First-principles data

According to r2SCAN, a free-standing (100) slab, 1.16 nm thick, of Ir [No. 225] (6 atomic layers, 300 K, current along [011], by projection on atomic spheres) has a G$_{layer}$/G$_{total}$ (ballistic, layer 1 from the top) of 19.2 %, a G$_{layer}$/G$_{total}$ (ballistic, layer 2 from the top) of 15.3 % and a G$_{layer}$/G$_{total}$ (ballistic, layer 3 from the top) of 15.5 %.